Simulation summary

Q: What does r2SCAN give for PtCoGe$_{4}$ (#166)?
A: The density of states at the Fermi level is 0.23 per eV per atom.

Task: estimate the r2SCAN+rVV10 result for C11H14N2O5 (P21).
Answer: ⟨V$_{Bader}$⟩(C) 7.5 Å^3, ⟨V$_{Bader}$⟩(H) 6.0 Å^3, ⟨V$_{Bader}$⟩(O) 16.3 Å^3 and ⟨V$_{Bader}$⟩(N) 12.6 Å^3

Task: estimate the r2SCAN result for Y2MgRh5Ge2 (P4/mbm).
Answer: Ge 4p orbital occupancy per atom 2.8 and Ge 4p-band center vs. E$_{F}$ (occupied states) -4.30 eV

Q: What does r2SCAN give for La3Ir2Zn (Pnma)?
A: The density of states at the Fermi level is 0.80 per eV per atom.

Task: estimate the r2SCAN result for Cu₄S₂SeTe (I-4).
Answer: total DOS at the Fermi energy calculated with SOC 0.70 per eV per atom

Q: What does r2SCAN give for Na2Ba3Pd (Cmmm)?
A: The density of states at the Fermi level is 0.62 per eV per atom.

Task: estimate the r2SCAN result for Zn$_{6}$Mg$_{5}$ (#65).
Answer: bulk elastic modulus 60 GPa

Task: estimate the r2SCAN result for TlV2SbO8 (Pnma).
Answer: Sb 5s orbital occupancy per atom 0.6, occupied Sb 5s band center relative to the valence band maximum -7.91 eV, Sb 5p orbital occupancy per atom 1.0, occupied Sb 5p band center relative to the valence band maximum -4.87 eV, O 2p orbital occupancy per atom 4.8 and occupied O 2p band center relative to the valence band maximum -2.03 eV

Task: estimate the HSE06 result for K2HgCl2F2 (Pbam).
Answer: theoretical smallest valence-to-conduction band separation at the same k-point 3.91 eV, theoretical fundamental gap including spin–orbit effects 3.87 eV and theoretical min. direct gap (incl. SOC) 3.87 eV

Task: estimate the r2SCAN+rVV10 result for NaAg4Br6 (Amm2).
Answer: theoretical energy band gap 0.00 eV

Q: What does r2SCAN+U give for CrP2O6 (C2/c)?
A: The mean Cr spin moment together with the spin it induces in its surroundings is 4 μ_B.

Q: What does r2SCAN give for Ca2AgIrO6 (P1)?
A: The electron effective mass at 16° from the b axis is 1.4 m_e, the effective mass m$_{n}$* for electrons 18° away from the a axis is 3.7 m_e and the electron effective mass at 8° from c* is 15 m_e.